Computed values

SrGaSnH in P3m1, Bi substituting for Sn, 1 in 9
functional: PBE
remark: doubtful
net spin magnetic moment per cell: 0.366 μ_B
largest single-site spin moment (m_max): 0.005 μ_B

Al2SSe in P3m1, 2D slab, 1 layer
functional: MACE-MPA-0+D3(BJ) (machine-learned potential)
energy of cleavage: 0.17 J/m²

(100) MgSb2 surface in P21/m, 9.1 Å film
functional: PBEsol
surface energy: 0.54 J/m²

zinc-blende AlAs in F-43m, (110) surface, 6.0 Å film
functional: PBEsol
electron affinity χ: 5.15 eV
lab value: AlAs (F-43m): electron affinity 3.5 eV (approximate value)

ScIn3C3 in P-6m2
functional: r²SCAN
unit cell dimension a: 3.804 Å
cell parameter along the c axis: 9.988 Å
density: 5.646 g cm⁻³
avg. NN distance rNN: 2.167 Å
smallest interatomic separation: 2.105 Å

(110) B2 cobalt monoaluminide surface, 12.1 Å film
functional: PBEsol
remark: doubtful: it includes the strain energy of another functional's geometry
surface energy: 2.42 J/m²

Na2NbS6Ta in R3
functional: PBE
orientationally averaged effective hole mass (harmonic average): 0.925 m0

GaInS2 in P63mc, 2D slab, 3 layers
functional: optB88-vdW
orientationally averaged effective hole mass (harmonic average): 3.903 m0